First-principles data

At the r²SCAN level, an O atom (bonded to 4 In; 2.48 Å from the defect) at interstitial H (charge -1; as H on metal; nearest metals In at 1.7 Å, Zn at 1.8 Å, In at 2.1 Å, In at 3.3 Å and In at 3.4 Å) in amorphous InZnO_x (In/Zn = 2/1) (remark: not checked against measurements; a learned potential made the glass; usually not the lowest form at this charge; without the cell's charged background, about 0.2 eV higher per unit of positive charge; with the core hole its sign may differ) shows an O 1s binding energy shift in the initial-state approximation, relative to the O mean in the pristine film of -0.30 eV and a change in the atom's initial-state O 1s binding energy on introducing the defect of -0.45 eV.

According to r²SCAN with semicore states, an O atom (bonded to 3 Ga at 1.88 to 2.06 Å) in amorphous InGaO_x (In/Ga = 1/5) (defect-free quenched configuration #5) (remark: such values missed their lab check; a learned potential made the glass) has a ¹⁷O quadrupole coupling C_Q (eQV_zz/h) of 3.00 MHz.

According to GGA-PBEsol, the polar Pca2₁ phase of ZrO2 with 6.25 cat.% Sc and 6.25 cat.% V (stress-free, one SQS (Zr28Sc2V2O64), homogeneous switching, polar layers become spacers and spacers become polar) (remark: the same calculation in r2SCAN+rVV10 missed its lab check; real films switch at far lower fields) has an intrinsic coercive field for forward switching, from the steepest slope of the energy path of 4.8 MV/cm and an intrinsic Ec from the steepest slope of the path (backward) of 7.0 MV/cm.

At the ωB97M-V//r²SCAN+rVV10 level, the etch step *ZnBr + HBr(g) → *ZnBr-Br + H (on 1 S), where Br is shared with Zn (HBr splitting its H-Br bond; once the site has reacted with 1 HBr) on zb-ZnS(110), bare (A = 1.22 nm² per surface cell) (remark: not checked against measurements) shows an adsorption energy before reaction (negative if bound) of -0.71 eV and a reaction energy relative to the separated reactants of -0.66 eV.

According to TASK on r²SCAN+rVV10 geometries, a shorted capacitor of polar (Pca21) HfO2 (001) between W-ended WN(0001) electrodes (8 cation planes thick, NiAs-type WN strained to fit the film, abrupt single-domain model, polarization counted from cubic fluorite) (remark: not checked against measurements; the electrode is strained by up to 6.7%) has an internal electric field along the film normal (positive along the polarization) of 3.2 MV/cm.

At the r²SCAN+rVV10 level, an orthorhombic (Pca2_1) ZrO2(111) ferroelectric capacitor with Ru(0001) electrodes at zero bias (6 cation planes thick, hcp Ru strained to fit the film, abrupt single-domain model, polarization counted from cubic fluorite, with 1/2 N added for each outermost cation at its top interface, polarized toward the top interface) (remark: not checked against measurements) shows an internal electric field along the film normal (positive along the polarization) of 2.3 MV/cm.

At the harmonic transition-state theory on RPBE//rev-vdW-DF2 level, the reaction Mo((CH3)3CN)2(N(CH3)2)2* → Mo(CH3C(CH2)(CH3)N)((CH3)3CN)(N(CH3)2)2* + H* on Mo/Si-terminated tetragonal MoSi2(110) shows a log10 kb (s⁻¹ per site, unit coverages) at 300 °C of 6.3 and a log10 of the reaction probability per incident gas molecule at 300 °C of -25.2.

At the r²SCAN level, GeTe [R3m, no. 160] (polar rhombohedral structure, in compression along [10-10], other stresses relaxed) (remark: not checked against measurements; the functionals may not fail in the same way; in r2SCAN an instability sets in before the peak) shows an ideal strength in compression (first peak of true stress vs. strain) of 8.82 GPa, a compressive strain (L0 − L)/L0 at the stress peak of 21.7 % and a theoretical strength as a fraction of the modulus of elasticity E of 0.136.

At the rev-vdW-DF2 level, an ordered monolayer of the amine C6H7N (R-NH2 → RNH2*, R = phenyl) on clean Pd(111) (coverage 4.36 molecules nm⁻², 2 per surface cell) (remark: not checked against measurements; r2SCAN+rVV10's magnetism here may be an artefact) shows a Φ_bare of 5.56 eV.

At the rev-vdW-DF2 level, the reaction NiCp(NO)* + H* → Ni(NO)* + CpH* on Ni/Si-terminated NiSi(111) precovered with 2.6 H per nm² (lateral cell area: 1.16 nm²) (remark: this method missed its lab check on clean surfaces' barriers; the layer rearranges into a higher form than its reference, and a lower one may exist; a lower path, on which other bonds change too, may exist; only an estimate, as no saddle converged; further bonds break past the saddle) shows a ΔE‡ from the separately adsorbed reactants of 1.98 eV.

At the r²SCAN level, vacancy-mediated migration of niobium in Ti2CN [I41/amd, no. 141] (ordered compound, not a random alloy, X_Ti–V_Ti pair (X = migrating atom)) shows a Bader charge of Nb in the lowest-energy configuration of 2.00 e, a magnetic moment of the niobium atom in the minimum-energy configuration of 0 μ_B, a relaxation volume Ω_rel of the lowest-energy state of 0.8 Å3, a shortest Nb-N distance in the lowest-energy state of 2.10 Å and a shortest Nb-C distance in the lowest-energy state of 2.12 Å.

According to r²SCAN+rVV10, the removal of one surface atom as C(g) on diamond(100)-(2×1), with one H on each dimer atom, after adsorbing 15.8 O per nm² (A = 1.01 nm² per surface cell) (remark: not checked against measurements; an upper bound) has an E_rem, lowest value among the sites found, any ligands sourced from the surface of 9.64 eV.

At the optB88-vdW on rev-vdW-DF2 geometries level, an ordered monolayer of the carboxylic acid C13H26O2 (R-COOH → RCOO* + ½ H2, R = dodecyl) on clean Nb(110) (coverage 3.72 molecules nm⁻², 2 per surface cell) (remark: this kind of calculation missed its lab check; such changes were mostly too negative; noisy by about 0.05 eV; a carboxylate has bent over, and binds through its carbon too) shows a work-function modification Δϕ due to the coating of -0.97 eV.

According to HSE, a Si dangling bond with N, N, O back bonds plus an extra NH2, near the interface of Si4O5N2 and Si(001) (4.1 Å deep in a-Si4O5N2, measured from interface 1) (remark: one site in one model; shallow levels aren't counted; a lower structure may be missing; the passivant also bonds to other atoms) has an equilibrium charge state for any Fermi level position in the Si gap of 0.00 e.

According to r²SCAN + transition-state theory with a kT/h prefactor, a Si dangling bond (backed by three Si) near the interface of HfSiO4 on Si(001) (0.5 Å into the Si from interface 2, the lower (001) face of Si against HfSiO4, total charge -1, reaction: Si-H + H in a bond of the channel → bare Si + H2) (remark: one path at one site in one model; the bonds that change differ from those named; the same calculation in HSE06 missed its lab check) has a log10(k_forward [s⁻¹]), ZPE included, at 125 °C of -0.6, a log10(k_forward [s⁻¹]), ZPE included, at 400 °C of 5.1, a log10(k_rev/s⁻¹) with zero-point energy correction at 125 °C of 2.3 and a log10(k_rev/s⁻¹) with zero-point energy correction at 400 °C of 6.8.

According to r²SCAN on HSE06 geometries, a pair made of a tantalum dopant on a hafnium site and a zirconium dopant on a hafnium site in HfO2 [Pca21, no. 29] (charge -1, spin 1, about C1 symmetry, nucleus: O with 1 Hf at 2.01 Å, 1 Zr at 2.08 Å and 1 Ta at 2.16 Å, 2.16 Å from the atom with the most spin) (remark: the electron may be partly the host's own) has a CQ(¹⁷O) of 1.72 MHz and a spin density integrated over the atom's Voronoi cell of 0.068 electrons.

According to HSE, model 3 of an O vacancy near the interface of SiO2 on polar 4H-SiC faces (4.4 Å inside the a-SiO2 layer, measured from interface 2 with the C-face (000-1) of 4H-SiC, site bonded to 2 Si atoms) (remark: one site in one model; one charge is only metastable; this method missed its lab check; includes rebonding) has a configuration coordinate displacement ΔQ for the +2/0 transition of 9.4 amu^½ Å.

According to r²SCAN, the polar Pca2₁ phase of HfO2 with 12.5 cat.% Y and 6.25 cat.% W (stress-free, one Hf26Y4W2O64 SQS, monodomain, 1 = long axis, 3 = polarization direction with fluorite as the nonpolar reference) (remark: not checked against measurements) has a piezoelectric coefficient e33 of -1.57 C m⁻², a piezoelectric coefficient e31 of -2.39 C m⁻², a piezoelectric coefficient e32 of -1.61 C m⁻², a piezoelectric coefficient e15 of -0.38 C m⁻² and a piezoelectric coefficient e24 of 0.52 C m⁻².

At the LAK on r²SCAN geometries level, an In atom (neighbours O at 2.10, 2.13, 2.17, 2.20 and 2.22 Å; nearest metal Zn at 2.99 Å; 2.16 Å from the defect) at an O vacancy with one H 2.7 Å away (charge 0; as H on metal; the missing O was bonded to 1 In and 3 Zn; the metals nearest to the vacant site are Zn at 1.9 Å, Zn at 2.0 Å, In at 2.2 Å, Zn at 2.2 Å and Zn at 3.1 Å) in a-In–Ga–Zn–O with cation ratio In:Ga:Zn = 5:1:6 (remark: a learned potential made the glass; it may ionize in a larger cell; this form is never the stable one in HSE06) shows a s contribution to the local spin moment in the PAW sphere of 0.004 electrons, an atomic p spin population (PAW sphere) of 0.002 electrons and a d-projected spin population within the atomic PAW sphere of 0.002 electrons.

At the r²SCAN+rVV10 level, one In adatom on freestanding monolayer h-BN with a single V_B, in-plane lattice expanded by 4% biaxially (at the saddle point for penetration through the sheet) shows a distance of the atom from the monolayer mid-plane of 0.00 Å, an In Bader charge of 1.61 e, a Hirshfeld magnetic moment of In of 0.00 μ_B, a M_tot of 0.0 μ_B, a r_min(In–N) of 1.91 Å and a distortion energy of the sheet of 0.83 eV.

According to HSE, 2 F added to a regular Si-Si bond near the interface of SiO2 on Si-strained Si0.75Ge0.25(001) (distance from interface 1 into the Si0.75Ge0.25: 1.5 Å) (remark: one site in one model; includes a wider rearrangement of the stack; not checked against measurements) has an E_bind(2 F) referenced to free atoms, positive for binding, q = +2 for both initial and final states of 9.93 eV.

According to r²SCAN-D4//ωB97X-D3(BJ), the gas-phase dissociation Mo(vtms)(CO)4 → Mo(vtms)(CO)3 + CO (vtms: vinyltrimethylsilane) (remark: not checked against measurements; a structure keeps a stray imaginary mode) has a ΔE_diss(0 K) of 1.39 eV.

According to r²SCAN+rVV10, the band of the scissor of CH2 bonded to C and Zn (one mode per cell) at the reacting site before the step ZnEt* → Zn* + Et* (earlier: ZnEt2 dissociates at its bond to Et) on bare Ir(111) (1.0 nm² cell) (remark: noisy force constants) has a fraction of the band's vibrational character from the assigned motion of 77 %.

At the r²SCAN level, In substituting for Si near the a-SiO2/a-InGaZnO4 interface (0.2 Å into the amorphous SiO2 from interface 1, at a site bonded to 4 O, Fermi level at the VBM of amorphous InGaZnO4, against tetragonal In and Si) (remark: one site in one model; not checked against measurements) shows a formation energy for a defect charge of 0 of 6.02 eV and a formation energy for a defect charge of -1 of 6.37 eV.

According to PBE0-D4//rev-vdW-DF2, the sublimation Al2(CH2SiMe3)4(OiPr)2(s) → Al2(CH2SiMe3)4(OiPr)2(g) (CH2SiMe3 has SMILES C[Si](C)(C)[CH2-]) (hypothetical molecular crystal built by substitution into the In analogue's structure, P-1, 2 f.u. per primitive cell) (remark: the same calculation in rev-vdW-DF2 missed its lab check on differences between like compounds) has an electronic sublimation energy (no vibrational corrections) of 133.2 kJ/mol, an estimated sublimation enthalpy ΔH_sub at 298 K (static ΔE_sub − 2RT) of 128.3 kJ/mol and a D4 contribution to ΔE_sub (static) of 161.4 kJ/mol.

According to r²SCAN, Sb at the (530)[001] Σ17 symmetric tilt GB in bcc Mo (solute coverage of one atom per 0.87 nm²) (remark: not checked against measurements) has a surface segregation energy from a substitutional site in bulk Mo, solute at its most stable site on either fracture surface (negative if bound) of -3.56 eV.

According to BEEF-vdW on rev-vdW-DF2 geometries, an ordered monolayer of the alcohol C18H38O (R-OH → RO* + ½ H2, R = octadecyl) on clean Au(111) (coverage 4.58 molecules nm⁻², 1 per surface cell) (remark: this kind of calculation missed its lab check; such changes were mostly too negative; without the herringbone reconstruction) has a work-function modification Δϕ due to the coating of -0.70 eV.

At the r²SCAN+rVV10 level, the reaction Si-CH3 + HBr → Si-Br + CH4 of one molecule with one Si-CH3 bond in organosilicate glass (SiCOH) with CH3/Si = 1/3 (Si30C10O55H30 model) (one 1.83 Å Si–C bond chosen for a low transition state, attacked Si bonded to 3 O and 1 C, leaving C bonded to 3 H and 1 Si at 110°, 110° and 112° to the bond, before the molecule arrives) (remark: the glass is a bond-switching model) shows a q_Bader(attacked Si) of 3.17 e and a q_Bader(leaving C) of -0.77 e.

According to HSE06 on r²SCAN+rVV10 geometries, the P21/c monoclinic phase of HfO2 with Al dopants on 6.25% of cation sites and Nb co-dopants on 6.25% (in-plane lattice fixed to the polar phase's (001) plane at +2% biaxial strain, most stable orientation of this phase, one Hf28Al2Nb2O64 special quasirandom structure) (remark: not checked against measurements) has a computed Eg (counting any defect levels) of 4.57 eV.

According to r²SCAN, an O atom (bonded to 3 In and 1 Zn; 2.77 Å from the defect) at an O vacancy (charge +2; the missing O was bonded to 2 In, 1 Ga and 1 Zn; nearest metals Zn at 2.2 Å, Ga at 2.3 Å, In at 2.5 Å, In at 2.5 Å and Ga at 3.2 Å) in a-In–Ga–Zn–O with cation ratio In:Ga:Zn = 4:1:1 (remark: such values missed their lab check; a learned potential made the glass; includes a lasting rearrangement of the glass) has a ¹⁷O quadrupole coupling C_Q (eQV_zz/h) of 3.56 MHz and an EFG tensor asymmetry of 0.71.

According to r²SCAN, B bound to a monovacancy in Ta [P42/mnm, no. 136] (energetically most favorable Ta site, B adjacent to 10 Ta) has a B LVM energy (lowest of 3 modes, fixed host) of 21 meV, a second-lowest of the three local vibrational mode energies of B (host atoms fixed) of 27 meV and a ħω_max of the three B modes (fixed host) of 45 meV.

According to r²SCAN + Kubo-Greenwood on PBEsol geometries, amorphous solid Ni36Al54C10 (melt-quenched, static structure) (remark: this method missed its lab check on glasses; some light atoms bonded to each other; not fully relaxed; a learned potential made the glass) has a residual resistivity ρ0 of 156 uOhm cm.